Simulation summary

crystal; system; theory; remark; result
the gas-phase reaction Nb(NEtMe)5 + H2O → Nb(NEtMe)4(OH) + HNEtMe; -; transition-state theory on ωB97M-V//PBE0-D3(BJ); "not checked against measurements; the reactants first form a complex; the barrier from the reactants' complex may be much higher"; "common logarithm of the pseudo-unimolecular rate constant in s⁻¹ at 200 °C with the co-reactant at 100 Pa 1.7; common logarithm of the pseudo-unimolecular rate constant in s⁻¹ at 300 °C with the co-reactant at 100 Pa 1.7; common logarithm of the pseudo-unimolecular rate constant in s⁻¹ at 400 °C with the co-reactant at 100 Pa 1.8"
gas-phase reaction AlCl3 + HF → AlFCl2 + HCl; -; transition-state theory on ωB97M(2)//PBE0-D3(BJ); "not checked against measurements; the saddle lies below the separated products; the reactants first form a complex; the barrier from the reactants' complex may be much higher"; "common logarithm of the pseudo-unimolecular rate constant in s⁻¹ at 200 °C with the co-reactant at 100 Pa 6.9; common logarithm of the pseudo-unimolecular rate constant in s⁻¹ at 300 °C with the co-reactant at 100 Pa 6.3; common logarithm of the pseudo-unimolecular rate constant in s⁻¹ at 400 °C with the co-reactant at 100 Pa 5.8"
gas-phase reaction TiBr4 + H2O → TiBr3(OH) + HBr; -; transition-state theory on PBE0-D3(BJ); "not checked against measurements; the barrier from the reactants' complex may be much higher"; "common logarithm of the pseudo-unimolecular rate constant in s⁻¹ at 200 °C with the co-reactant at 100 Pa -1.0; common logarithm of the pseudo-unimolecular rate constant in s⁻¹ at 300 °C with the co-reactant at 100 Pa -0.1; common logarithm of the pseudo-unimolecular rate constant in s⁻¹ at 400 °C with the co-reactant at 100 Pa 0.4"
the gas-phase reaction BH3 + HF → BH2F + H2; -; transition-state theory on ωB97M-V//PBE0-D3(BJ); "not checked against measurements; the barrier from the reactants' complex may be much higher"; "common logarithm of the pseudo-unimolecular rate constant in s⁻¹ at 200 °C with the co-reactant at 100 Pa -0.3; common logarithm of the pseudo-unimolecular rate constant in s⁻¹ at 300 °C with the co-reactant at 100 Pa 0.4; common logarithm of the pseudo-unimolecular rate constant in s⁻¹ at 400 °C with the co-reactant at 100 Pa 0.8"
gas-phase reaction Y(iPr-fmd)3 + NH3 → Y(NH2)(iPr-fmd)2 + HiPr-fmd; iPr-fmd: N,N'-diisopropylformamidinato; transition-state theory on ωB97M(2)//PBE0-D3(BJ); "not checked against measurements; the saddle lies below the separated products; the barrier from the reactants' complex may be much higher"; "common logarithm of the pseudo-unimolecular rate constant in s⁻¹ at 200 °C with the co-reactant at 100 Pa -2.5; common logarithm of the pseudo-unimolecular rate constant in s⁻¹ at 300 °C with the co-reactant at 100 Pa 0.0; common logarithm of the pseudo-unimolecular rate constant in s⁻¹ at 400 °C with the co-reactant at 100 Pa 1.8"
gas-phase reaction Sc(OMe)3 + H2O → Sc(OH)(OMe)2 + MeOH; -; transition-state theory on CCSD(T)//PBE0-D3(BJ); "not checked against measurements; the saddle lies below the separated products; the reactants first form a complex; the barrier from the reactants' complex may be much higher"; common logarithm of the pseudo-unimolecular rate constant in s⁻¹ at 200 °C with the co-reactant at 100 Pa 6.8
gas-phase reaction Ru(tBu-amd)2(CO)2 + H2 → RuH(tBu-amd)(CO)2 + HtBu-amd; tBu-amd: N,N'-di-tert-butylacetamidinato; transition-state theory on ωB97M(2)//PBE0-D3(BJ); "not checked against measurements; oxidative addition wasn't searched"; "common logarithm of the pseudo-unimolecular rate constant in s⁻¹ at 200 °C with the co-reactant at 100 Pa -12.9; common logarithm of the pseudo-unimolecular rate constant in s⁻¹ at 300 °C with the co-reactant at 100 Pa -9.9; common logarithm of the pseudo-unimolecular rate constant in s⁻¹ at 400 °C with the co-reactant at 100 Pa -7.9"
gas-phase reaction TiCp2Me2 + H2O → TiCp2Me(OH) + CH4; -; transition-state theory on ωB97M-V//PBE0-D3(BJ); "not checked against measurements; the barrier from the reactants' complex may be much higher"; "common logarithm of the pseudo-unimolecular rate constant in s⁻¹ at 200 °C with the co-reactant at 100 Pa -8.5; common logarithm of the pseudo-unimolecular rate constant in s⁻¹ at 300 °C with the co-reactant at 100 Pa -6.7; common logarithm of the pseudo-unimolecular rate constant in s⁻¹ at 400 °C with the co-reactant at 100 Pa -5.5"
gas-phase reaction InCp + HF → InF + CpH; -; transition-state theory on r²SCAN-D4//PBE0-D3(BJ); "not checked against measurements; the saddle lies below the separated products; the barrier from the reactants' complex may be much higher"; "common logarithm of the pseudo-unimolecular rate constant in s⁻¹ at 200 °C with the co-reactant at 100 Pa 3.2; common logarithm of the pseudo-unimolecular rate constant in s⁻¹ at 300 °C with the co-reactant at 100 Pa 3.3; common logarithm of the pseudo-unimolecular rate constant in s⁻¹ at 400 °C with the co-reactant at 100 Pa 3.3"
the gas-phase reaction AgCp + H2O → Ag(OH) + CpH; -; transition-state theory on ωB97M-V//PBE0-D3(BJ); "not checked against measurements; the saddle lies below the separated products; the barrier from the reactants' complex may be much higher"; "common logarithm of the pseudo-unimolecular rate constant in s⁻¹ at 200 °C with the co-reactant at 100 Pa 0.6; common logarithm of the pseudo-unimolecular rate constant in s⁻¹ at 300 °C with the co-reactant at 100 Pa 0.9; common logarithm of the pseudo-unimolecular rate constant in s⁻¹ at 400 °C with the co-reactant at 100 Pa 1.2"
the gas-phase reaction Zr(MeCp)2Me(OMe) + H2O → Zr(MeCp)2Me(OH) + MeOH; -; transition-state theory on PBE0-D3(BJ); "not checked against measurements; the saddle lies below the separated products; the barrier from the reactants' complex may be much higher"; "common logarithm of the pseudo-unimolecular rate constant in s⁻¹ at 200 °C with the co-reactant at 100 Pa -0.1; common logarithm of the pseudo-unimolecular rate constant in s⁻¹ at 300 °C with the co-reactant at 100 Pa 0.2; common logarithm of the pseudo-unimolecular rate constant in s⁻¹ at 400 °C with the co-reactant at 100 Pa 0.4"
gas-phase reaction ReF6 + NH3 → ReF5(NH2) + HF; -; transition-state theory on ωB97M(2)//PBE0-D3(BJ); "not checked against measurements; spin-orbit coupling is treated only roughly; the barrier from the reactants' complex may be much higher"; "common logarithm of the pseudo-unimolecular rate constant in s⁻¹ at 200 °C with the co-reactant at 100 Pa -5.5; common logarithm of the pseudo-unimolecular rate constant in s⁻¹ at 300 °C with the co-reactant at 100 Pa -4.2; common logarithm of the pseudo-unimolecular rate constant in s⁻¹ at 400 °C with the co-reactant at 100 Pa -3.2"
gas-phase reaction Rh(iPr-amd)(cod) + NH3 → Rh(NH2)(cod) + HiPr-amd; cod: 1,5-cyclooctadiene, iPr-amd: N,N'-diisopropylacetamidinato; transition-state theory on PBE0-D3(BJ); "not checked against measurements; the saddle lies below the separated products; the barrier from the reactants' complex may be much higher"; "common logarithm of the pseudo-unimolecular rate constant in s⁻¹ at 200 °C with the co-reactant at 100 Pa -4.6; common logarithm of the pseudo-unimolecular rate constant in s⁻¹ at 300 °C with the co-reactant at 100 Pa -2.0; common logarithm of the pseudo-unimolecular rate constant in s⁻¹ at 400 °C with the co-reactant at 100 Pa -0.2"
gas-phase reaction GeCl4 + HF → GeFCl3 + HCl; -; transition-state theory on PBE0-D3(BJ); "not checked against measurements; the barrier from the reactants' complex may be much higher"; "common logarithm of the pseudo-unimolecular rate constant in s⁻¹ at 200 °C with the co-reactant at 100 Pa -8.7; common logarithm of the pseudo-unimolecular rate constant in s⁻¹ at 300 °C with the co-reactant at 100 Pa -6.6; common logarithm of the pseudo-unimolecular rate constant in s⁻¹ at 400 °C with the co-reactant at 100 Pa -5.1"
gas-phase reaction Mo(NEt2)6 + NH3 → Mo(NH2)(NEt2)5 + HNEt2; -; transition-state theory on ωB97M-V//PBE0-D3(BJ); "not checked against measurements; a species has a lower, rearranged form; the barrier from the reactants' complex may be much higher"; "common logarithm of the pseudo-unimolecular rate constant in s⁻¹ at 200 °C with the co-reactant at 100 Pa -31.7; common logarithm of the pseudo-unimolecular rate constant in s⁻¹ at 300 °C with the co-reactant at 100 Pa -25.9; common logarithm of the pseudo-unimolecular rate constant in s⁻¹ at 400 °C with the co-reactant at 100 Pa -21.7"
gas-phase reaction HfCp2Cl2 + H2O → HfCp2Cl(OH) + HCl; -; transition-state theory on ωB97M(2)//PBE0-D3(BJ); "not checked against measurements; the saddle lies below the separated products; the barrier from the reactants' complex may be much higher"; "common logarithm of the pseudo-unimolecular rate constant in s⁻¹ at 200 °C with the co-reactant at 100 Pa -1.7; common logarithm of the pseudo-unimolecular rate constant in s⁻¹ at 300 °C with the co-reactant at 100 Pa -1.0; common logarithm of the pseudo-unimolecular rate constant in s⁻¹ at 400 °C with the co-reactant at 100 Pa -0.6"
gas-phase reaction Ga(NEtMe)3 + NH3 → Ga(NH2)(NEtMe)2 + HNEtMe; -; transition-state theory on CCSD(T)//PBE0-D3(BJ); "not checked against measurements; the saddle lies below the separated products; the reactants first form a complex; the barrier from the reactants' complex may be much higher"; "common logarithm of the pseudo-unimolecular rate constant in s⁻¹ at 200 °C with the co-reactant at 100 Pa 2.1; common logarithm of the pseudo-unimolecular rate constant in s⁻¹ at 300 °C with the co-reactant at 100 Pa 2.0; common logarithm of the pseudo-unimolecular rate constant in s⁻¹ at 400 °C with the co-reactant at 100 Pa 2.0"
the gas-phase reaction AlHMe2 + NH3 → AlMe2(NH2) + H2; -; transition-state theory on PBE0-D3(BJ); "not checked against measurements; the barrier from the reactants' complex may be much higher"; "common logarithm of the pseudo-unimolecular rate constant in s⁻¹ at 200 °C with the co-reactant at 100 Pa 3.1; common logarithm of the pseudo-unimolecular rate constant in s⁻¹ at 300 °C with the co-reactant at 100 Pa 3.1; common logarithm of the pseudo-unimolecular rate constant in s⁻¹ at 400 °C with the co-reactant at 100 Pa 3.0"
gas-phase reaction Ge(OtBu)4 + H2O → Ge(OH)(OtBu)3 + tBuOH; -; transition-state theory on r²SCAN-D4//PBE0-D3(BJ); "not checked against measurements; the barrier from the reactants' complex may be much higher"; "common logarithm of the pseudo-unimolecular rate constant in s⁻¹ at 200 °C with the co-reactant at 100 Pa -5.7; common logarithm of the pseudo-unimolecular rate constant in s⁻¹ at 300 °C with the co-reactant at 100 Pa -4.3; common logarithm of the pseudo-unimolecular rate constant in s⁻¹ at 400 °C with the co-reactant at 100 Pa -3.3"
gas-phase reaction Sc(OtBu)3 + H2O → Sc(OH)(OtBu)2 + tBuOH; -; transition-state theory on PBE0-D3(BJ); "not checked against measurements; the saddle lies below the separated products; the reactants first form a complex; the barrier from the reactants' complex may be much higher"; "common logarithm of the pseudo-unimolecular rate constant in s⁻¹ at 200 °C with the co-reactant at 100 Pa 6.7; common logarithm of the pseudo-unimolecular rate constant in s⁻¹ at 400 °C with the co-reactant at 100 Pa 6.5"
gas-phase reaction LiCp + H2O → Li(OH) + CpH; -; transition-state theory on PBE0-D3(BJ); "not checked against measurements; the saddle lies below the separated products; the barrier from the reactants' complex may be much higher"; "common logarithm of the pseudo-unimolecular rate constant in s⁻¹ at 200 °C with the co-reactant at 100 Pa -2.1; common logarithm of the pseudo-unimolecular rate constant in s⁻¹ at 300 °C with the co-reactant at 100 Pa -0.4; common logarithm of the pseudo-unimolecular rate constant in s⁻¹ at 400 °C with the co-reactant at 100 Pa 0.9"
gas-phase reaction Si3H8 + HF → SiH2(SiH3)F + SiH4; -; transition-state theory on ωB97M(2)//PBE0-D3(BJ); "not checked against measurements; the barrier from the reactants' complex may be much higher"; "common logarithm of the pseudo-unimolecular rate constant in s⁻¹ at 200 °C with the co-reactant at 100 Pa -13.9; common logarithm of the pseudo-unimolecular rate constant in s⁻¹ at 300 °C with the co-reactant at 100 Pa -10.9; common logarithm of the pseudo-unimolecular rate constant in s⁻¹ at 400 °C with the co-reactant at 100 Pa -8.8"
gas-phase reaction Hf(NMe2)4 + H2O → Hf(NMe2)3(OH) + HNMe2; -; transition-state theory on ωB97M(2)//PBE0-D3(BJ); "not checked against measurements; the reactants first form a complex; the barrier from the reactants' complex may be much higher"; "common logarithm of the pseudo-unimolecular rate constant in s⁻¹ at 200 °C with the co-reactant at 100 Pa 4.3; common logarithm of the pseudo-unimolecular rate constant in s⁻¹ at 300 °C with the co-reactant at 100 Pa 3.9; common logarithm of the pseudo-unimolecular rate constant in s⁻¹ at 400 °C with the co-reactant at 100 Pa 3.7"
gas-phase reaction InMe3 + H2O → InMe2(OH) + CH4; -; transition-state theory on ωB97M(2)//PBE0-D3(BJ); "not checked against measurements; the barrier from the reactants' complex may be much higher"; "common logarithm of the pseudo-unimolecular rate constant in s⁻¹ at 200 °C with the co-reactant at 100 Pa -2.0; common logarithm of the pseudo-unimolecular rate constant in s⁻¹ at 300 °C with the co-reactant at 100 Pa -1.1; common logarithm of the pseudo-unimolecular rate constant in s⁻¹ at 400 °C with the co-reactant at 100 Pa -0.5"
gas-phase reaction AsCl3 + HF → AsFCl2 + HCl; -; transition-state theory on PBE0-D3(BJ); "not checked against measurements; the barrier from the reactants' complex may be much higher"; "common logarithm of the pseudo-unimolecular rate constant in s⁻¹ at 200 °C with the co-reactant at 100 Pa -7.5; common logarithm of the pseudo-unimolecular rate constant in s⁻¹ at 300 °C with the co-reactant at 100 Pa -5.6; common logarithm of the pseudo-unimolecular rate constant in s⁻¹ at 400 °C with the co-reactant at 100 Pa -4.3"
the gas-phase reaction Hf(OtBu)4 + H2S → Hf(OtBu)3(SH) + tBuOH; -; transition-state theory on ωB97M(2)//PBE0-D3(BJ); "not checked against measurements; the saddle lies below the separated products; the barrier from the reactants' complex may be much higher"; "common logarithm of the pseudo-unimolecular rate constant in s⁻¹ at 200 °C with the co-reactant at 100 Pa -1.3; common logarithm of the pseudo-unimolecular rate constant in s⁻¹ at 300 °C with the co-reactant at 100 Pa -1.1; common logarithm of the pseudo-unimolecular rate constant in s⁻¹ at 400 °C with the co-reactant at 100 Pa -0.9"
gas-phase reaction TiCp(NMe2)3 + NH3 → Ti(NH2)(NMe2)3 + CpH; -; transition-state theory on PBE0-D3(BJ); "not checked against measurements; the barrier from the reactants' complex may be much higher"; "common logarithm of the pseudo-unimolecular rate constant in s⁻¹ at 200 °C with the co-reactant at 100 Pa -8.3; common logarithm of the pseudo-unimolecular rate constant in s⁻¹ at 300 °C with the co-reactant at 100 Pa -6.4; common logarithm of the pseudo-unimolecular rate constant in s⁻¹ at 400 °C with the co-reactant at 100 Pa -5.0"
gas-phase reaction InH3 + H2S → InH2(SH) + H2; -; transition-state theory on ωB97M-V//PBE0-D3(BJ); "not checked against measurements; the barrier from the reactants' complex may be much higher"; "common logarithm of the pseudo-unimolecular rate constant in s⁻¹ at 200 °C with the co-reactant at 100 Pa -0.9; common logarithm of the pseudo-unimolecular rate constant in s⁻¹ at 300 °C with the co-reactant at 100 Pa 0.0; common logarithm of the pseudo-unimolecular rate constant in s⁻¹ at 400 °C with the co-reactant at 100 Pa 0.6"
the gas-phase reaction Sb(NMe2)3 + NH3 → Sb(NH2)(NMe2)2 + HNMe2; -; transition-state theory on PBE0-D3(BJ); "not checked against measurements; the barrier from the reactants' complex may be much higher"; "common logarithm of the pseudo-unimolecular rate constant in s⁻¹ at 200 °C with the co-reactant at 100 Pa -5.2; common logarithm of the pseudo-unimolecular rate constant in s⁻¹ at 300 °C with the co-reactant at 100 Pa -3.8; common logarithm of the pseudo-unimolecular rate constant in s⁻¹ at 400 °C with the co-reactant at 100 Pa -2.9"
gas-phase reaction RhF3 + SiH4 → RhHF2 + SiH3F; -; transition-state theory on CCSD(T)//ωB97M-V; "not checked against measurements; the program warned about an electronic state; a large T1 diagnostic; the reactants first form a complex; oxidative addition wasn't searched; at the collision or kT/h limit"; common logarithm of the pseudo-unimolecular rate constant in s⁻¹ at 400 °C with the co-reactant at 100 Pa 6.8
gas-phase reaction Ni(dmap)2 + NH3 → Ni(NH2)(dmap) + Hdmap; dmap: 1-dimethylamino-2-propoxo; transition-state theory on PBE0-D3(BJ)//ωB97M-V; "not checked against measurements; the saddle lies below the separated products; a ground state's spin is unsure; the products need a change of spin; the barrier from the reactants' complex may be much higher"; "common logarithm of the pseudo-unimolecular rate constant in s⁻¹ at 200 °C with the co-reactant at 100 Pa -4.0; common logarithm of the pseudo-unimolecular rate constant in s⁻¹ at 300 °C with the co-reactant at 100 Pa -2.9; common logarithm of the pseudo-unimolecular rate constant in s⁻¹ at 400 °C with the co-reactant at 100 Pa -2.0"
gas-phase reaction Ge(NMe2)4 + NH3 → Ge(NH2)(NMe2)3 + HNMe2; -; transition-state theory on PBE0-D3(BJ); "not checked against measurements; the barrier from the reactants' complex may be much higher"; "common logarithm of the pseudo-unimolecular rate constant in s⁻¹ at 200 °C with the co-reactant at 100 Pa -10.1; common logarithm of the pseudo-unimolecular rate constant in s⁻¹ at 300 °C with the co-reactant at 100 Pa -7.8; common logarithm of the pseudo-unimolecular rate constant in s⁻¹ at 400 °C with the co-reactant at 100 Pa -6.2"